formula & space group & system & method & remark & change in formation energy at a hydrostatic volume change of -1.5% (charge +1, Fermi level at the valence band top) [meV] & change in formation energy at a hydrostatic volume change of +1.5% (charge +1, Fermi level at the valence band top) [meV] & change in formation energy at -2% biaxial strain in the (001) plane (charge +1, Fermi level at the valence band top) [meV] & change in formation energy at +2% biaxial strain in the (001) plane (charge +1, Fermi level at the valence band top) [meV] & change in formation energy at -1% strain under uniaxial stress along [100] (charge +1, Fermi level at the valence band top) [meV] & change in formation energy at +1% strain under uniaxial stress along [100] (charge +1, Fermi level at the valence band top) [meV] \\
\hline
alpha-Al2O3 & R-3c & interstitial Fe, in its lowest form at each charge & hybrid DFT (HSE06) & the supercell may bias an open shell's anisotropy; not checked against measurements & 286 & -277 & 493 & -264 & 90 & -51 \\